clean W(110) surface, full inhibitor layer of hexamethyldisilazane (bound by SiMe3(NHSiMe3) → Si2C6H18N* + ½ H2), 1.48 nm² surface unit cell, packing density 2.0 molecules/nm²; r2SCAN+rVV10 (remark: a molecule has in effect broken); mean length of the C-W bonds to the surface: 2.29 Å; mean length of the Si-W bonds to the surface: 2.89 Å; mean length of the N-W bonds to the surface: 2.43 Å; mean Bader charge of a molecule's largest adsorbed fragment: -0.89 e; change in the cell's dipole moment from the uninhibited surface (positive if its positive end points outward): 1.63 e Å